Formula & Space group & System & Theory & Remark & Result \\
\hline
gas-phase dissociative electron attachment e⁻ + ZrCpF3 → ZrF3⁻ + Cp & - & - & B2GP-PLYP-D3(BJ)//ωB97X-D3(BJ) & not checked against measurements & minimum energy thermochemically required for the reaction at 0 K 3.30 eV \\
hydroxylated monoclinic HfO$_{2}$($\bar{1}$11) slab carrying 2.3 bridging and 2.3 terminal OH groups per square nanometer & - & band of the skeletal bend at C bonded to Mo and O (mixed with the skeletal bend at Mo bonded to five C and O; skeletal bend at O bonded to C and Hf; the highest in wavenumber of 3 such; 2 modes per cell) at the reacting site after the step Mo(CO)6 → Mo(CO)5* + CO, A$_{cell}$ = 1.3 nm² & GGA-PBEsol & not checked against measurements; the product may have lower forms & infrared band strength per cell for out-of-plane polarisation 1.3 km/mol \\
Ge–H oxidation reaction between the germanium model cluster Ge(GeH$_{3}$)$_{2}$(OH)-H and H$_{2}$O$_{2}$ in water & - & single-step oxidation in 1 M etchant, 3 extra water molecules treated explicitly & ωB97M-V/C-PCM//B3LYP-D4 & this method missed its lab check; the change with temperature is unreliable; B3LYP-D4 and ωB97M-V disagree, so the saddle may be misplaced; probably too high, as this functional overestimates saddles with a long O-O bond; ωB97M-V's barriers for Ge and SiGe are far above those from measured etch rates & log10(k$_{Eyring}$/s⁻¹) per bond at 80 °C with 1 mol/L etchant -12.0 \\
gaseous GaH2I⁺ & - & doublet, cation of: dihydridoiodogallium & ωB97X-D3(BJ) & - & harmonic wavenumber of normal mode 1 of 6 in order of increasing frequency 169 1/cm; harmonic wavenumber of normal mode 2 of 6 in order of increasing frequency 337 1/cm; harmonic wavenumber of normal mode 3 of 6 in order of increasing frequency 618 1/cm; harmonic wavenumber of normal mode 4 of 6 in order of increasing frequency 676 1/cm; harmonic wavenumber of normal mode 5 of 6 in order of increasing frequency 2122 1/cm; harmonic wavenumber of normal mode 6 of 6 in order of increasing frequency 2168 1/cm \\
low-density amorphous InGaZnO$_{4}$ (4.75 g/cm³) & - & O atom (bonded to 2 In and 1 Ga; 3.34 Å from the defect) at interstitial H (charge +1; as a hydroxyl; nearest metals Ga at 2.4 Å, In at 2.6 Å, Zn at 2.8 Å, Ga at 3.2 Å and Zn at 3.3 Å) & r²SCAN & such values missed their lab check; a learned potential made the glass & ¹⁷O QCC (C_Q) 5.93 MHz; asymmetry η$_{Q}$ of the quadrupole coupling tensor 0.31 \\
interstitial fluorine at the commensurate interface between C54-phase TiSi$_{2}$(001) and titanium-terminated TiN(111) & - & one solute atom per 1.38 nm², matched at 7:19 surface cells, rotated by 4.2°, TiN strained by -3.1% and -3.6%, with a the shortest axis and c the longest & GGA-PBEsol & the same calculation in r2SCAN missed its lab check; an idealized interface, with no sites tried inside the TiN; the host has moments that may be an artifact; the interface was relaxed in a higher electronic state; the conductor would break within itself first & Rice-Wang ΔW$_{sep}$ per solute, solute retained on the cleaved TiN surface (< 0 embrittling) -2.66 eV \\
K & Im-3m & - & RPBE + Boltzmann transport with electron-phonon scattering & the same calculation in r2SCAN missed its lab check on Hall coefficients for a constant mean free path & initial slope dρ_H/dB of the ordinary Hall resistivity at 295 K (negative if electron-like) -5.01 ×10⁻¹⁰ m³/C; Hall mobility limited by electron-phonon scattering at T = 295 K 66 cm²/(V s) \\
NiSi2 & Fm-3m & free-standing 0.43 nm diameter [100] nanowire, 6 atoms per repeat, as Ni2Si4 & PBEsol on rescaled r²SCAN geometries & partly reconstructed from the ideal cut & broadened density of states at the Fermi level (E$_{F}$ in the band gap) 0.0722 states/(eV atom) \\
α-cristobalite SiO2(101) with 4.9 single silanols per nm² & - & Si atom (in H5HfO3Si; bonded to 3 H and O) of the adsorbed product of the step Hf-O-H* + SiH3(NiPr2) → Hf-O-SiH3* + HNiPr2 (earlier: HfCl4 binds at O-H and loses Cl as HCl, then H2O replaces the grafted group's Cl with OH, releasing HCl (three times)), coverage 0.61 per nm² & PBEsol ΔSCF on r²SCAN+rVV10 geometries & its lab check passed, but had no case like this; the product may have lower forms & E$_{B}$(Si 2p3/2) (adsorbate-free surface E$_{vac}$ = 0, calibrated to one experimental line) 107.05 eV; silicon 2p3/2 core-electron binding energy shift (ΔCEBE) from the same level in the substrate -1.35 eV \\
amorphous indium zinc oxide (In:Zn = 5:1 in atomic ratio) with interstitial hydrogen & - & sample #1 (174 atoms), Fermi level at the CBM, relative to ½H$_{2}$ & HSE & a learned potential made the glass; the activation energy is too high, to judge by measurements & ΔE$_{f}$(min) + ΔE$_{m}$(long-range) for charge state +1 -0.38 eV \\
HfZrO4 & Pc & Y on Hf's site, net spin 1 μB at charge 0 and 0 μB at charge -1 & HISS & the same atoms are lower as another defect; such values missed their lab check & effective phonon energy at charge 0, 0/-1 configuration coordinate 28 meV; relaxation energy in charge state -1, from the equilibrium geometry of charge state 0 1.43 eV; mean number of phonons emitted (Huang–Rhys factor) on relaxing in charge state -1 from the charge 0 geometry 42; effective phonon energy at charge -1, 0/-1 configuration coordinate 30 meV; 0 K emission peak width (FWHM) for capture of a CBM electron by the 0 charge state 0.56 eV \\
free-standing fluorite (Fm-3m) CeO$_{2}$(100) slab with 7 cation layers & - & bare surfaces & one-shot HSE06 on r²SCAN+rVV10 orbitals and geometries & not checked against measurements; one-shot gaps come out too wide in this compound; the k-mesh can miss a band edge & electron affinity averaged over both surfaces 3.64 eV; calculated energy gap (counting any surface states) 4.14 eV \\
bare C54-TiSi$_{2}$(001) slab & - & reaction Ru(tmm)(CO)3 → Ru(CO)3* + tmm* (Ru(tmm)(CO)3 = tricarbonyl(trimethylenemethane)ruthenium) at a full inhibitor layer of aniline (bound by aniline → C6H6N* + H*; 4.5 per nm²), 1.57 nm² supercell, gas pressure 10 Pa & transition-state theory on optB88-vdW//r²SCAN+rVV10 & not checked against measurements; from a constrained structure, not a true saddle; the inhibitors move aside, over an unknown barrier; the slab has a lower form; with estimated vibrations & Arrhenius E$_{a}$ of the reaction from the adsorbed state at 250 °C 3.92 eV; log10 of the rate constant from the adsorbed state in s⁻¹ at 250 °C -26.3; log10 of the reaction probability at 250 °C -39.9 \\
gas-phase reaction BiH2(OtBu) → BiH2 + OtBu & - & - & r²SCAN-D4//PBE0-D3(BJ) & not checked against measurements & DH_298 (bond dissociation enthalpy) 214.0 kJ mol⁻¹ \\
alpha-Si$_{3}$N$_{4}$ & - & substitutional As on the Si site, at the 6c position, 4 × N at ⟨d⟩ = 1.74 Å, Δμ = 0 for every species exchanged, relative to its elemental phase & HSE & not checked against measurements & defect formation enthalpy with the Fermi energy at midgap 5.42 eV; favoured charge state with the Fermi energy at the middle of the band gap 1 e; E$_{form}$ at the VBM (q = +1) 2.36 eV; E$_{form}$ at the VBM (q = -1) 9.24 eV; E$_{form}$ at the VBM (q = -3) 19.53 eV \\
polar orthorhombic (Pca2_1) ZrO$_{2}$, Gd on 12.5% of cation sites, Ge on 6.25% of cation sites, compensating O vacancies on 3.12% of O sites & - & zero stress, single Zr$_{26}$Gd$_{4}$Ge$_{2}$O$_{62}$ SQS, single domain, axis 1 ∥ long axis, axis 3 ∥ P (fluorite reference) & HSE & not checked against measurements; the polar phase is strongly distorted & elastic modulus C11 272 GPa; elastic modulus C22 361 GPa; elastic modulus C33 348 GPa; elastic modulus C23 113 GPa; elastic modulus C13 85 GPa; elastic modulus C12 105 GPa \\
manganese substituted for titanium at the head-to-tail 90° (101) domain boundary in tetragonal PbTiO$_{3}$ & - & q = 0, defect site (0.5, 0.5, 0.5) in the nonpolar parent cell, 89 Å² of wall per defect & r²SCAN+rVV10 & not checked against measurements; a lower bound & E$_{a}$ for domain-wall motion past the defect (overall, easy direction) 0.115 eV; overall migration barrier of the domain wall past the defect in the harder direction 0.144 eV; barrier to domain-wall motion in the defect-free reference, same wall area 0.043 eV \\
pyridine adsorbed on Ir(111), with a quarter layer of O in fcc hollows (2×2) & - & non-dissociative adsorption, θ = 0.98 nm⁻² & r²SCAN+rVV10 & at best metastable, as a reacted form is lower in r2SCAN+rVV10 & distortion energy of the surface on adsorption 0.21 eV; adsorbate distortion energy 0.03 eV; interaction energy of the deformed adsorbate and surface -1.96 eV; E$_{c}$^nl contribution to E$_{ads}$ -0.47 eV \\
V(OH)⁺ + OH⁻ channel in the electron-impact ion-pair dissociation of gas-phase V(OH)$_{2}$ & - & - & PBE0-D3(BJ)//ωB97X-D3(BJ) & not checked against measurements & minimum energy thermochemically required for the reaction at 0 K 10.30 eV \\
decomposition of adsorbed COH to adsorbed OH and adsorbed atomic carbon on the Mo(110) surface & - & - & harmonic transition-state theory on optB88-vdW//rev-vdW-DF2 & the same calculation in rev-vdW-DF2 missed its lab check on barriers & log10 of the forward rate coefficient in s⁻¹ at 200 °C 5.5; log10 of the forward rate coefficient in s⁻¹ at 300 °C 6.7; log10 of the forward rate coefficient in s⁻¹ at 400 °C 7.6; log10 k$_{b}$ (s⁻¹ per site, unit coverages) at 300 °C -5.6 \\
the gas-phase reaction Mo(CO)5 + Si(NH2)(OSiH3)3 → MoH(NHSi(OSiH3)3)(CO)5 & - & second reactant: a molecular model of an amino group on oxide; surface modeled: silicon oxynitride & ωB97X-D3(BJ) & - & Hirshfeld partial charge on the Mo atom of the first reactant 0.27 e; length of the hydrogen–nitrogen bond that reacts in the second reactant 1.01 Å; Mayer bond index for the H-N bond that reacts in the second reactant 0.93 \\
pristine (100) surface of TiN & - & tricarbonyl(trimethylenemethane)ruthenium adsorbed on a full inhibitor layer of benzotriazole (bound by benzotriazole → C6H4N3* + ½ H2; 5.0 per nm²), slab cell with a surface area of 1.78 nm² & r²SCAN+rVV10 & - & d$_{min}$(C_molecule–H_inhibitor) 2.72 Å; vertical distance of the precursor's Ru above the undisturbed layer's highest heavy atom 3.5 Å; q$_{Bader}$ of the adsorbed molecule -0.01 e \\
D022 NbPd$_{3}$ & - & - & GGA-PBEsol & not checked against measurements & ρ₀λ product along a (constant mean free path approximation) 11.6 ×10⁻¹⁶ Ω m²; ρ₀λ product along c (constant mean free path approximation) 18.3 ×10⁻¹⁶ Ω m²; orientation-averaged ρ₀λ figure of merit in the constant-mean-free-path approximation 13.2 ×10⁻¹⁶ Ω m² \\
O(2×2)/Ru(0001) surface with hcp-site O at 1/4 ML coverage & - & C atom (bonded to 3 H and C; one of 2 alike) of intact adsorbed acetone, areal coverage of 0.99 per square nanometer & RPBE ΔSCF on r²SCAN+rVV10 geometries & - & C 1s core-level binding energy relative to E$_{F}$ (calibrated against one experimental peak) 284.95 eV \\
amorphous InGaZnO_x (In/Ga/Zn molar ratio 5/1/6) & - & O atom (bonded to 3 In and 1 Zn; 2.66 Å from the defect) at an O vacancy holding one H (charge -1; as H on metal; the missing O was bonded to 1 In, 1 Ga and 1 Zn; nearest metals In at 1.7 Å, In at 2.0 Å, In at 2.3 Å, Zn at 2.3 Å and Zn at 3.7 Å) & HSE06 on r²SCAN geometries & such values missed their lab check; a learned potential made the glass; the structure isn't a minimum in HSE06; metals trap two of the electrons, and in HSE06 such forms are almost never as stable as charge +1 & ¹⁷O QCC (C_Q) 2.81 MHz \\
In$_{2}$O$_{3}$ in the amorphous phase & - & nearest metal to an H on metal at an O vacancy holding two H (charge +2) & HSE06 ΔSCF on r²SCAN geometries & not checked against measurements; a learned potential made the glass; without the cell's charged background, about 0.2 eV higher per unit of positive charge & mean shift in In 3d core-electron binding energy (ΔCEBE) across 4 sites where the atom is indium, measured from that element's average in the defect-free film 0.31 eV; lowest In 3d chemical shift from the mean indium binding energy in the defect-free film (4 sites where the atom is indium) 0.06 eV; In 3d binding energy minus its mean over In atoms in the defect-free film, highest of 4 sites where the atom in question is In 0.51 eV \\
Aurivillius-phase SrBi$_{2}$Ta$_{2}$O$_{9}$ & Cmc2$_{1}$, No. 36 & substitutional Nb on the Bi site, under the most favourable growth conditions for the dopant, Δμ_Nb = -4.82 eV and Δμ_Bi = 0 eV relative to the elemental phases & r²SCAN with HSE06 band edges + a polaron self-interaction correction & not checked against measurements & E$_{form}$ at the VBM (q = +1) -0.24 eV \\
TaN & P$\bar{6}$m2, No. 187 & free-standing (0001) nanofilm (thickness 0.72 nm), 5-atomic-layer slab, Ta termination on both surfaces, ordered Cl overlayer adsorbed on the upper one at a coverage of 6.7 atoms/nm², 300 K, current ∥ [11$\bar{2}$0] & PBEsol on rescaled r²SCAN geometries & not checked against measurements; a slightly lower magnetic state may exist; the adsorbed atoms are so close that they probably repel and overlap & ballistic Landauer conductance per unit width at μ − E$_{F}$ = -0.2 eV 6.56 G₀/nm; ballistic Landauer conductance per unit width at μ − E$_{F}$ = -0.1 eV 5.68 G₀/nm; ballistic Landauer conductance per unit width at μ − E$_{F}$ = +0.1 eV 3.51 G₀/nm; ballistic Landauer conductance per unit width at μ − E$_{F}$ = +0.2 eV 2.78 G₀/nm \\
breakdown of CCHCHCCHC* into CCHCHC* and CHC* on an Rh(111) surface carrying a preadsorbed I layer of 3.0 atoms per nm² & - & lateral cell area: 1.01 nm² & r²SCAN+rVV10//rev-vdW-DF2 & not checked against measurements; the slab's lower magnetic state isn't used & ΔE of reaction with adsorbates at infinite separation -0.09 eV \\
gaseous GeCl3(OtBu) & - & name: (tert-butoxy)trichlorogermane & B2GP-PLYP-D3(BJ)//ωB97X-D3(BJ) & not checked against measurements & first vertical ionization energy 10.69 eV; electron affinity at the fixed neutral geometry 0.08 eV; EA_ad 1.48 eV; VDE (anion) 3.22 eV \\
Ga$_{2}$O$_{3}$ in the amorphous phase & - & O atom (bonded to 3 Ga; 2.89 Å from the defect) at an O vacancy holding one H (charge +1; as H on metal; the missing O was bonded to 3 Ga; nearest metals Ga at 1.7 Å, Ga at 2.5 Å, Ga at 2.6 Å, Ga at 3.6 Å and Ga at 3.6 Å) & LAK on r²SCAN geometries & such values missed their lab check; a learned potential made the glass; includes a lasting rearrangement of the glass & ¹⁷O QCC (C_Q) 5.70 MHz \\
Ca and Ta co-doped wurtzite AlN (16.7% and 8.33% of cation sites, respectively) & - & unstressed single-domain crystal, disorder represented by a single Al$_{36}$Ca$_{8}$Ta$_{4}$N$_{48}$ quasirandom cell & HSE & not checked against measurements & elastic modulus C11 290 GPa; elastic modulus C12 125 GPa; elastic modulus C13 112 GPa; elastic modulus C33 247 GPa; elastic modulus C44 85 GPa \\